With r²SCAN+rVV10//rev-vdW-DF2, we obtain for the cleavage of Si3H8* into SiH3SiHSiH3* and H* on the (100) face of Co/Si-terminated CoSi predosed with 2.6 acac per square nanometre (1.56 nm² cell, acac: acetylacetonate) (remark: the same calculation in rev-vdW-DF2 missed its lab check on clean surfaces' barriers; the slab's lower magnetic state isn't used) an activation energy of the reverse reaction from the separately adsorbed products of 0.34 eV and an energy of the activated complex relative to the reactant in the gas phase of -1.67 eV. Calculations on the reaction CH3OH* → CH3O* + H* on Mo(110) precovered with 8.9 Cl per nm² (1.12 nm² cell) with r²SCAN+rVV10//rev-vdW-DF2 (remark: the same calculation in rev-vdW-DF2 missed its lab check on clean surfaces' barriers; the layer rearranges into a higher form than its reference, and a lower one may exist) yield an activation energy of the reverse reaction from the separately adsorbed products of 1.74 eV. With rev-vdW-DF2, we obtain for the reaction SiH2I2* → SiHI2* + H* on Ni-terminated δ-Ni2Si(100) (b < a < c) with 22.9 Ni per nm² preadsorbed (1.05 nm² cell) (remark: this method missed its lab check on clean surfaces' barriers; an adsorbed state may be short-lived; the saddle is mainly another motion than the bond's breaking; further bonds break past the saddle) an activation energy of the reverse reaction from the separately adsorbed products of 1.81 eV.